RPBE//r2SCAN+rVV10 gives the reaction O-SiH2(NHtBu)* + iPrOH → O-SiH2(OiPr)* + tBuNH2 (co-reactant's ligand exchange; following O-H* + SiH2(NHtBu)2 → O-SiH2(NHtBu)* + tBuNH2; the grafted Si is bonded to one O of the surface) on SiO2(101) (α-cristobalite, 4.9 single silanols/nm²) (periodic cell with a 1.63 nm² cross section) (remark: not checked against measurements) an energy change on reactant adsorption (adsorbed minus separated) of -0.23 eV, an energy of the separated products relative to the separated reactants of -0.37 eV and an overall reaction energy at the most favourable site found (isolated reactants → isolated products) of -0.43 eV. r2SCAN predicts that a (111)-oriented Ir3Ta surface [Pm-3m] (L1₂, relaxed 1×1 slab of 15.7 Å, cleaved across planes 2.25 Å apart, symmetric mixed Ir-Ta terminations, Ta 0.03 Å deep relative to the topmost atom) has an outward displacement from the ideal bulk position of -0.09 Å, an in-plane displacement from the bulk position of 0.00 Å, a partial charge from Bader analysis of 1.58 e and a shortest Ta-Ir interatomic distance of 2.684 Å. r2SCAN gives a Zn atom (bonded to 5 O; 3.32 Å from the defect) at interstitial H (charge -1; as a hydroxyl; nearest metals Ga at 2.5 Å, In at 2.7 Å, In at 2.8 Å, In at 3.2 Å and Ga at 3.2 Å) in amorphous In-Ga-Zn oxide (In:Ga:Zn = 1:4:1) (remark: not checked against measurements; a learned potential made the glass; metals trap two of the electrons, and in HSE06 such forms are almost never as stable as charge +1; without the cell's charged background, about 0.2 eV higher per unit of positive charge; with the core hole its sign may differ) a Zn 1s binding energy shift in the initial-state approximation, relative to the Zn mean in the pristine film of -0.28 eV and a change in the atom's initial-state Zn 1s binding energy on introducing the defect of -0.24 eV. RPBE//rev-vdW-DF2 predicts that the step 1,3-cyclohexadiene* → cyclo[CH2CHCHCHCHCH]* + H* on Ru(0001) bearing a precoverage of 4.9 C2H5 per nm² (1.02 nm² cell, chd: 1,3-cyclohexadiene) (remark: the layer has a lower arrangement that the search missed; the layer rearranges into a higher form than its reference, and a lower one may exist; the search may have missed a lower arrangement of the layer) has a transition-state energy relative to that on the clean surface, both referenced to the gas phase of 2.64 eV. B3LYP-D4/C-PCM with no outer waters predicts that AsO2(C2O4)(OH)²⁻ (aq) (distorted tetrahedral, singlet, ligand bound by 1 carboxyl O; ligand, in any protonation state: oxalate) has a highest ν_harm of 3736 1/cm. HSE06 on r2SCAN geometries predicts that an O atom (bonded to 1 In, 1 Ga and 1 Zn; 2.88 Å from the defect) at an O vacancy holding two H (charge +2; as one H on metal and a hydroxyl; the missing O was bonded to 4 Zn; nearest metals Zn at 1.9 Å, Zn at 1.9 Å, Zn at 2.0 Å, Zn at 2.0 Å and Ga at 3.6 Å) in amorphous In-Ga-Zn-O (In:Ga:Zn = 5:1:6) (remark: such values missed their lab check; a learned potential made the glass) has a ¹⁷O NMR quadrupolar coupling parameter C_Q of 4.46 MHz. r2SCAN predicts that a Zn atom (bonded to 4 O; 2.50 Å from the defect) at interstitial H (charge +1; as a hydroxyl; nearest metals In at 2.5 Å, Zn at 2.5 Å, Zn at 2.6 Å, Zn at 2.8 Å and Zn at 2.8 Å) in In-Zn-O in the amorphous phase (In:Zn at. ratio 1:5) (remark: not checked against measurements; a learned potential made the glass; includes a lasting rearrangement of the glass; without the cell's charged background, about 0.2 eV higher per unit of positive charge; with the core hole its sign may differ) has a Zn 1s binding energy shift in the initial-state approximation, relative to the Zn mean in the pristine film of 0.29 eV and a change in the atom's initial-state Zn 1s binding energy on introducing the defect of -0.05 eV. r2SCAN predicts that a Zn atom (bonded to 4 O at 1.95 to 1.99 Å) (the higher in coupling of 2 such) in In-Zn-O in the amorphous phase (In:Zn at. ratio 1:2) (no defects, quench #7) (remark: such values missed their lab check; a learned potential made the glass) has a C_Q (e²qQ/h) of ⁶⁷Zn of 21.6 MHz and a ηQ of 0.06. r2SCAN gives the O–O complex (O_i–O_i) in c-indium oxide (charge -2, C1 symmetry, atom: the defect's O nearest to O, with 1 O and 2 In as neighbours) an on-site IFC along the stiffest principal axis (rest of the lattice fixed) of 26.9 eV/Å², a second-largest eigenvalue of the single-atom Hessian (all other atoms frozen) of 15.4 eV/Å² and a minimum principal value of the onsite force-constant tensor Φii (all other atoms clamped) of 2.55 eV/Å². HISS gives O-vacancy defect near the interface of an amorphous Y2O3 film on amorphous SiO2 (2.7 Å into a-Y2O3 from interface 1, 4 Y neighbors, EF = E_VBM(a-Y2O3), O2 molecule reference) (remark: one site in one model; not checked against measurements) a formation energy (q = 0) of 6.66 eV and a formation energy (q = -1) of 11.65 eV. rev-vdW-DF2 predicts that Si3H8* splitting into SiH3SiH2* and SiH3* on the (112) facet of tetragonal MoSi2, Si-terminated, with 1.8 C6H6 per nm² preadsorbed (simulation cell of 1.65 nm² in the surface plane) (remark: this method missed its lab check on clean surfaces' barriers; an adsorbed state may be short-lived; only an estimate, as no saddle converged) has an Ea,rev (from separately adsorbed products) of 1.72 eV. PBE0-D3(BJ)//ωB97X-D3(BJ) gives the gas-phase formation of NbClI4 and TiCl3I from NbI5 and TiCl4 via ligand exchange (remark: not checked against measurements) a H(products) − H(reactants) at 298 K of 3.1 kJ mol⁻¹. r2SCAN on r2SCAN+rVV10 geometries gives a surface O atom (bonded to H and Ti, and to Al of the adsorbate; donating an H bond to O; 0.1 Å below the adsorbate-free surface's top heavy atom) beside the adsorbed product of the step O-H* + AlMe2(OiPr) → O-AlMe(OiPr)* + CH4 on hydroxylated anatase TiO2(001) surface (4.7 terminal OH/nm²) (adsorbate coverage of 0.78 per nm²) (remark: the real surface's full reconstruction is left out; the product may have lower forms) an initial-state Bader charge of O (no core hole) of -1.41 e and a Bader charge on O in the core-hole state, including the charge of the hole of -0.89 e. PBEsol predicts that the tetragonal polymorph of HfO2 (P42/nmc) with 3.12% of its cation sites taken by Ba and 3.12% by W (zero external stress, random alloy modelled by one Hf30BaWO64 SQS) (remark: not checked against measurements; the tetragonal cell is distorted, and is tetragonal only on average) has a shortest lattice parameter of the pseudocubic cell of 5.079 Å, an intermediate pseudocubic lattice parameter of 5.091 Å and a longest edge of the pseudocubic cell of 5.201 Å. r2SCAN predicts that CuAl2 [I4/mcm] (C16 structure, in tension along [110], other stresses relaxed) (remark: the structure may change to another form before the highest stress; past the first instability in r2SCAN) has a bond length d of the most stretched Al–Al pair at a tensile strain of 27.5% of 3.466 Å. r2SCAN molecular dynamics predicts that the N PKA in gallium nitride [P63mc] (wurtzite-type, 192-atom supercell at 0 K, one trajectory, recoil atom 4-fold coordinated by Ga, launched with 29.7 eV along [-0.37 1 -0.63 0.32], 20° from head-on with a bonding partner, Ga atom 1.8 Å along the launch line and 0.7 Å off it) has a primary knock-on atom (PKA) kinetic energy Ek at a simulation time of 2.78 fs of 24.50 eV, a primary knock-on atom (PKA) kinetic energy Ek at a simulation time of 3.92 fs of 17.81 eV, a primary knock-on atom (PKA) kinetic energy Ek at a simulation time of 5.11 fs of 10.36 eV, a primary knock-on atom (PKA) kinetic energy Ek at a simulation time of 8.22 fs of 13.46 eV, a primary knock-on atom (PKA) kinetic energy Ek at a simulation time of 12.12 fs of 13.85 eV and a primary knock-on atom (PKA) kinetic energy Ek at a simulation time of 17.91 fs of 10.62 eV.